Calculated properties

Q: What does PBE give for Bi$_{2}$VSbO$_{8}$ [I$\bar{4}$] (remark: doubtful)?
A: The effective mass of electrons is 1.16 m_e.

Task: estimate the WC result for MgCd$_{2}$ZnSe$_{4}$ [I$\bar{4}$] ((001) in-plane biaxial strain of +1.2%).
Answer: effective mass of electrons 0.10 m_e

Q: What does GFN1-xTB (tight binding) give for Si5GeN8 [Pm] (+1% biaxial strain in the (001) plane)?
A: The effective mass of electrons is 0.93 m_e.

Q: What does PBE+D3(BJ) give for cubic LaAlO$_{3}$?
A: The effective mass of electrons is 0.56 m_e.